{"compound": "ordered InAl0.5Ga0.5O3", "space_group": "#146", "method": "DFT (PBEsol)", "hole mass (harmonic mean over directions) [m_e]": 1.664, "highest zone-centre vibration of the computed cell [cm⁻¹]": 652.4, "energy of mixing from InAlO3 and InGaO3 in the R3c structure [meV/atom]": 3.814}
{"compound": "trigonal CTi2", "space_group": "#166", "method": "DFT (PBE)", "density of states within about 0.2 eV of the Fermi level [states/eV per atom]": 0.641, "mean Fermi velocity [10⁵ m/s]": 2.860}
{"compound": "ordered Bi2S0.5Se1.5Te", "space_group": "#12", "method": "PET-MAD-S 1.6+D3(BJ) (machine-learned potential)", "energy of formation [eV/atom]": -0.42}
{"compound": "CInTiZr", "space_group": "#187", "method": "r2SCAN meta-GGA", "remark": "doubtful: it includes the strain energy of another functional's geometry", "energy of formation [eV/atom]": -0.81}
{"compound": "ReSiTi", "system": "film, in (10-10) orientation,, around 8 Å in thickness, indices relative to the ordered structure's axes", "method": "DFT (PBEsol)", "work function [eV]": 4.60}
{"compound": "BrF3Na4", "space_group": "#221", "method": "vdW-DF-cx", "elastic Debye temperature [K]": 343.4}
{"compound": "Li3Ag2F5", "space_group": "Immm", "method": "DFT (PBEsol)", "volume [Å³/atom]": 10.5}
{"compound": "LiNaO", "space_group": "#62", "method": "DFT (PBEsol)", "energy of formation [eV/atom]": -1.52}
{"compound": "As3GaTi2", "space_group": "#187", "system": "(11-20) surface plane, 7.2 Å slab", "method": "r2SCAN meta-GGA", "density of states within about 0.2 eV of the Fermi level [states/eV per atom]": 0.437}
{"compound": "BiSc3Se2Te4", "system": "sheet", "method": "HSE06 hybrid DFT", "remark": "doubtful", "electron affinity [eV]": 4.75}
{"compound": "anatase O2Ti", "system": "(110) surface plane, 6.7 Å slab", "expt.": "O2Ti (anatase, I41/amd): electron affinity = 4.1 eV (conduction band minimum relative to vacuum)", "method": "BLYP", "electron affinity [eV]": 4.12}
{"compound": "AgLi2", "space_group": "#160", "method": "MACE-MPA-0 (machine-learned potential)", "volume [Å³/atom]": 17.8}
{"compound": "ordered TiPtGe0.5Si0.5", "space_group": "#160", "system": "V_{Pt}^0 defect (next to 3 Ge, 1 Si and 4 Ti), relative to the pure elements, supercell of 24 atoms", "method": "rev-vdW-DF2", "remark": "doubtful: it includes the strain energy of another functional's geometry", "defect formation energy [eV]": 2.77}
{"compound": "Al9AuPd5", "space_group": "#157", "system": "middle dopant–dopant configuration", "method": "MS2", "remark": "doubtful: it includes the strain energy of another functional's geometry", "interaction energy of the pair (negative for attraction) [eV]": 0.071}
{"compound": "ScAlN2", "space_group": "P3m1", "system": "(11-20) surface, 6.7 Å film", "method": "DFT (PBE)", "ionization energy [eV]": 4.36}
{"compound": "ordered AlP0.75As0.25", "space_group": "#115", "system": "V_{As}^0 defect, 32-atom supercell at +1.5% equibiaxial strain parallel to (001), pure elements as reservoirs", "method": "DFT (PBEsol)", "remark": "doubtful: it includes the strain energy of another functional's geometry", "defect formation energy [eV]": 4.09}